HSEsol gives zircon-type thulium(III) phosphate a highest phonon at Γ with LO-TO splitting of 1228 cm⁻¹.
Experiment gives YbTe (Fm-3m) a zone-centre LO phonon of 145 cm⁻¹ (IR). OFR2 predicts that YbTe [Fm-3m] (remark: the same as without the splitting, since it is a metal in OFR2) has a highest phonon at Γ with LO-TO splitting of 125 cm⁻¹.
When RbCl (Fm-3m) is measured, the zone-centre LO phonon is 173 cm⁻¹ (NaCl structure, 80 K, inelastic neutron scattering). revPBE gives rock-salt RbCl [Fm-3m] a highest phonon at Γ with LO-TO splitting of 150 cm⁻¹ and a LO phonon at Γ of 150 cm⁻¹.
vdW-DF-cx gives α-titanium aluminium carbide 312 (remark: the same as without the splitting, since it is a metal in vdW-DF-cx) a highest phonon at Γ with LO-TO splitting of 670 cm⁻¹.
PBEsol gives Nb2AlC MAX phase (remark: the same as without the splitting, since it is a metal in PBEsol) a highest phonon at Γ with LO-TO splitting of 656 cm⁻¹.
When C (Fd-3m) is measured, the zone-centre LO phonon is 39.9 THz (diamond, 300 K, TO and LO degenerate at zone centre, Raman spectroscopy). revPBE predicts that diamond (carbon) has a highest phonon at Γ with LO-TO splitting of 1281 cm⁻¹.
revPBE+D3 gives Mg3Al2Si3O12 [Ia-3d] a highest phonon at Γ with LO-TO splitting of 1043 cm⁻¹.
r2SCAN, harmonic predicts that magnesium aluminium oxide spinel [Fd-3m] has a highest phonon at Γ with LO-TO splitting of 855 cm⁻¹.
r2SCAN+D3 predicts that 1T-ZrS2 [P-3m1] has a highest phonon at Γ with LO-TO splitting of 351 cm⁻¹.
In the lab, CoO (Fm-3m) shows a zone-centre LO phonon of 552 cm⁻¹ (rock-salt, 298 K, IR reflectance). vdW-DF-cx gives cubic cobaltous oxide [Fm-3m] (remark: the same as without the splitting, since it is a metal in vdW-DF-cx) a highest phonon at Γ with LO-TO splitting of 382 cm⁻¹.
Measurements on EuS (Fm-3m) find a zone-centre LO phonon of 266.5 cm⁻¹ (cubic, IR measurement). HSE06 predicts that rocksalt europium monosulfide has a highest phonon at Γ with LO-TO splitting of 257 cm⁻¹ and a LO phonon at Γ of 257 cm⁻¹.
r2SCAN+rVV10 gives URu2Si2 [I4/mmm] (remark: the same as without the splitting, since it is a metal in r²SCAN+rVV10) a highest phonon at Γ with LO-TO splitting of 428 cm⁻¹.
LDA gives brucite MDH a highest phonon at Γ with LO-TO splitting of 3677 cm⁻¹.
BLYP gives T′-neodymium copper oxide [I4/mmm] (remark: the same as without the splitting, since it is a metal in BLYP) a highest phonon at Γ with LO-TO splitting of 481 cm⁻¹.
Measurements on AlN (P63mc) find a zone-centre LO phonon of 888 cm⁻¹ (wurtzite, A1, zero-pressure intercept of linear pressure fit, Raman scattering). B3LYP gives wurtzite aluminium nitride [P63mc] a highest phonon at Γ with LO-TO splitting of 922 cm⁻¹.
Measurements on CdS (P63mc) find a zone-centre LO phonon of 305 cm⁻¹ (wurtzite, A1, approximate). HSEsol predicts that wurtzite cadmium(II) sulfide [P63mc] has a highest phonon at Γ with LO-TO splitting of 306 cm⁻¹.